Computed values

When Mg2Ni3O5 (space group C2/m) is calculated with r2SCAN, the volume per atom is 9.1 Å³/atom.